Computed values

At the LDA level, D03 Fe3Si (remark: doubtful) shows a DOS near E_F (about ±0.4 eV) of 0.978 states/eV per atom.
At the GGA-PBEsol level, hexagonal TiNbInC (P-6m2) shows a DOS near E_F (about ±0.2 eV) of 0.365 states/eV per atom.